Calculated properties

B3LYP-D4/C-PCM predicts that the aqueous cleavage of the Si-Cl bond of Si(SiH3)3-Cl (a cluster model of silicon after a halogen's etch) by HF2⁻ (3 further explicit waters, etchant at 1 mol/L, direct path with no adduct) (remark: this method missed its lab check; rough, as its top isn't a saddle) has a rise in G at 25 °C evaluated between the same two points as the ωB97M-V barrier of 52.4 kJ mol⁻¹.
B3LYP-D4/C-PCM predicts that the aqueous oxidation of the Si-Si bond of Si(SiH3)(SnH3)(OH)-SiH3 (a cluster model of SiGeSn) by peracetic acid (3 further explicit waters, etchant at 1 mol/L, multistep oxidation) (remark: this method missed its lab check) has a rise in G at 25 °C evaluated between the same two points as the ωB97M-V barrier of 70.6 kJ mol⁻¹.
B3LYP-D4/C-PCM predicts that the reaction in which H₂O₂ in water oxidizes the silicon–germanium bond of the SiGe model cluster SiF₃-GeH₃ (3 further explicit waters, etchant at 1 mol/L, multistep oxidation) (remark: this method missed its lab check; ωB97M-V's barriers for Ge and SiGe are far above those from measured etch rates) has a rise in G at 25 °C evaluated between the same two points as the ωB97M-V barrier of 44.8 kJ mol⁻¹.
B3LYP-D4/C-PCM predicts that H₃PO₄-mediated Ga–N bond scission in aqueous [Ga(OH)₃–NH₂]⁻ (cluster model for GaN in alkaline media) (3 further explicit waters, etchant at 1 mol/L, a path on which the metal first binds the new group) (remark: this method missed its lab check; the metal has fewer neighbors than in many solids, so may react far more easily than its film; the metal may hold too few waters; ωB97M-V's barriers on metals are below measured ones) has a rise in G at 25 °C evaluated between the same two points as the ωB97M-V barrier of 44.7 kJ mol⁻¹.
B3LYP-D4/C-PCM gives hydrolysis of the Si–N bond in the silicon nitride cluster model Si(OH)₃-NHSiF₃ by water in aqueous solution (3 further explicit waters, in pure water, associative path) (remark: this method missed its lab check; ωB97M-V's Si-N barriers are far below those from measured etch rates) a rise in G at 25 °C evaluated between the same two points as the ωB97M-V barrier of 89.9 kJ mol⁻¹.
B3LYP-D4/C-PCM predicts that the aqueous cleavage of the Si-N bond of Si(NH2)2-NH in the ring Si(NH2)2NH(SiH2NH) (a cluster model of silicon nitride) by water (3 further explicit waters, in pure water, associative path) (remark: this method missed its lab check; ωB97M-V's Si-N barriers are far below those from measured etch rates) has a rise in G at 25 °C evaluated between the same two points as the ωB97M-V barrier of 65.5 kJ mol⁻¹.
B3LYP-D4/C-PCM gives the aqueous cleavage of the Ge-Si bond of Ge(OSiH3)(SiH3)2-SiH3 (a cluster model of SiGe under its native oxide) by HF (3 further explicit waters, etchant at 1 mol/L, direct path with no adduct) (remark: this method missed its lab check; ωB97M-V's barriers for Ge and SiGe are far above those from measured etch rates) a rise in G at 25 °C evaluated between the same two points as the ωB97M-V barrier of 165.4 kJ mol⁻¹.
B3LYP-D4/C-PCM predicts that the aqueous cleavage of the Ti-N bond of Ti(OH)3-NHTi(OH)3 (a cluster model of the oxidised surface of a nitride of Ti) by NH3 (3 further explicit waters, etchant at 1 mol/L, a path on which the metal first binds the new group) (remark: this method missed its lab check; the metal has fewer neighbors than in many solids, so may react far more easily than its film; the metal may hold too few waters; ωB97M-V's barriers on metals are below measured ones; forms with a further bridge, which can be much lower, were left out) has a rise in G at 25 °C evaluated between the same two points as the ωB97M-V barrier of 47.5 kJ mol⁻¹.
B3LYP-D4/C-PCM gives aqueous-phase scission of the germanium–silicon bond in Ge(GeH₃)(SiH₃)(OH)-SiH₃ (a molecular model for SiGe) by the F⁻ ion (3 further explicit waters, etchant at 1 mol/L, direct path with no adduct) (remark: this method missed its lab check; rough, as its top isn't a saddle; ωB97M-V's barriers for Ge and SiGe are far above those from measured etch rates) a rise in G at 25 °C evaluated between the same two points as the ωB97M-V barrier of 156.0 kJ mol⁻¹.
B3LYP-D4/C-PCM predicts that the aqueous cleavage of the Si-F bond of Si(OSiH3)2(OH)-F (a cluster model of fluorinated SiO2) by acid hydrolysis with H3O⁺ (3 further explicit waters, etchant at 1 mol/L, associative path) (remark: this method missed its lab check; probably too high, as the hydronium must stay beside the bond) has a rise in G at 25 °C evaluated between the same two points as the ωB97M-V barrier of 99.0 kJ mol⁻¹.
B3LYP-D4/C-PCM predicts that the wet-chemical oxidation of the silicon–germanium bond in SiH₂(OH)–Ge(SiH₃)₃ (SiGe cluster model) by aqueous peracetic acid (3 further explicit waters, etchant at 1 mol/L, multistep oxidation) (remark: this method missed its lab check; ωB97M-V's barriers for Ge and SiGe are far above those from measured etch rates) has a rise in G at 25 °C evaluated between the same two points as the ωB97M-V barrier of 68.3 kJ mol⁻¹.
B3LYP-D4/C-PCM predicts that the wet-chemical oxidation of the silicon–germanium bond in Si(GeH₃)₃–GeH₃ (SiGe cluster model) by aqueous peracetic acid (3 further explicit waters, etchant at 1 mol/L, one-step oxidation) (remark: this method missed its lab check; ωB97M-V's barriers for Ge and SiGe are far above those from measured etch rates) has a rise in G at 25 °C evaluated between the same two points as the ωB97M-V barrier of 120.0 kJ mol⁻¹.
B3LYP-D4/C-PCM gives the attack by the O atom of aqueous NH₂OH on SiO₂ (modeled by the Si(OSiH₃)(OH)₂-OSiH₃ cluster) with rupture of the Si–O bond (3 further explicit waters, etchant at 1 mol/L, associative path) (remark: this method missed its lab check) a rise in G at 25 °C evaluated between the same two points as the ωB97M-V barrier of 92.7 kJ mol⁻¹.
B3LYP-D4/C-PCM gives the aqueous cleavage of the Si-O bond of Si(CH3)3-OSiH3 (a cluster model of a low-k organosilicate) by HCl (3 further explicit waters, etchant at 1 mol/L, its parts already together, direct path with no adduct) (remark: this method missed its lab check) a rise in G at 25 °C evaluated between the same two points as the ωB97M-V barrier of 99.5 kJ mol⁻¹.
B3LYP-D4/C-PCM gives the Si(NH₂)₃-NHSiF₃ + H₃PO₄ reaction in water (Si–N bond breaking, silicon nitride cluster model) (3 further explicit waters, etchant at 1 mol/L, associative path) (remark: this method missed its lab check; probably overstates the barrier, as another protonated group would leave first; ωB97M-V's Si-N barriers are far below those from measured etch rates) a rise in G at 25 °C evaluated between the same two points as the ωB97M-V barrier of 114.7 kJ mol⁻¹.
B3LYP-D4/C-PCM gives Hf-O bond breaking by OH⁻(aq) in HfO₂ modeled as a Hf(OH)₃-OHf(OH)₃ cluster (no further explicit waters, etchant at 1 mol/L, hydrolysis) (remark: this method missed its lab check; the metal has fewer neighbors than in many solids, so may react far more easily than its film; the metal may hold too few waters; with so few waters the separated reactants lie too high, so the etchant seems too reactive; ωB97M-V's barriers on metals are below measured ones; forms with a further bridge, which can be much lower, were left out) a rise in G at 25 °C evaluated between the same two points as the ωB97M-V barrier of 88.9 kJ mol⁻¹.
B3LYP-D4/C-PCM gives the aqueous cleavage of the Si-N bond of Si(OH)3-NH2 (a cluster model of silicon nitride) by water (helped by ethylenediamine) (3 further explicit waters, etchant at 1 mol/L, associative path) (remark: this method missed its lab check; ωB97M-V's Si-N barriers are far below those from measured etch rates) a rise in G at 25 °C evaluated between the same two points as the ωB97M-V barrier of 32.8 kJ mol⁻¹.
B3LYP-D4/C-PCM predicts that the aqueous-phase reaction in which peroxyacetic acid oxidizes the Ge-Ge bond of the germanium model cluster Ge(GeH₃)F₂-GeH₃ (3 further explicit waters, etchant at 1 mol/L, multistep oxidation) (remark: this method missed its lab check; ωB97M-V's barriers for Ge and SiGe are far above those from measured etch rates) has a rise in G at 25 °C evaluated between the same two points as the ωB97M-V barrier of 89.9 kJ mol⁻¹.
B3LYP-D4/C-PCM gives the aqueous cleavage of the Ti-O bond of Ti(OH)3-OSi(OH)3 (a cluster model of a silicate of Ti) by water (3 further explicit waters, in pure water, hydrolysis) (remark: this method missed its lab check; the metal has fewer neighbors than in many solids, so may react far more easily than its film; the metal may hold too few waters; ωB97M-V's barriers on metals are below measured ones; forms with a further bridge, which can be much lower, were left out) a rise in G at 25 °C evaluated between the same two points as the ωB97M-V barrier of 32.0 kJ mol⁻¹.
B3LYP-D4/C-PCM predicts that the Si(NH₂)₂F-NHSiH₃ + HF reaction in water (Si–N bond breaking, silicon nitride cluster model) (4 further explicit waters, etchant at 1 mol/L, associative path) (remark: this method missed its lab check; probably overstates the barrier, as another protonated group would leave first; ωB97M-V's Si-N barriers are far below those from measured etch rates) has a rise in G at 25 °C evaluated between the same two points as the ωB97M-V barrier of 57.2 kJ mol⁻¹.
B3LYP-D4/C-PCM gives aqueous-phase Si-N cleavage by HF + H₃PO₄ in Si(NHSiH₃)₃-NH₂ (SiN cluster model) (3 further explicit waters, etchant at 1 mol/L, its parts already together, associative path) (remark: this method missed its lab check; ωB97M-V's Si-N barriers are far below those from measured etch rates) a rise in G at 25 °C evaluated between the same two points as the ωB97M-V barrier of 71.2 kJ mol⁻¹.
B3LYP-D4/C-PCM gives the splitting of the germanium–hydrogen bond of Ge(SiH₃)₂(OH)–H (a cluster mimicking SiGe) by solvent water (3 further explicit waters, in pure water, direct path with no adduct) (remark: this method missed its lab check; ωB97M-V's barriers for Ge and SiGe are far above those from measured etch rates) a rise in G at 25 °C evaluated between the same two points as the ωB97M-V barrier of 159.0 kJ mol⁻¹.
B3LYP-D4/C-PCM gives rupture of the silicon–oxygen bond of the low-k organosilicate model compound Si(CH₃)₂(OH)-OSiH₃ by the F⁻ anion in an aqueous medium (3 further explicit waters, etchant at 1 mol/L, associative path) (remark: this method missed its lab check) a rise in G at 25 °C evaluated between the same two points as the ωB97M-V barrier of 92.3 kJ mol⁻¹.
B3LYP-D4/C-PCM gives silicon–chlorine bond cleavage in SiCl₂(OH)-Cl by HF under aqueous conditions (3 further explicit waters, etchant at 1 mol/L, associative path) (remark: this method missed its lab check) a rise in G at 25 °C evaluated between the same two points as the ωB97M-V barrier of 51.6 kJ mol⁻¹.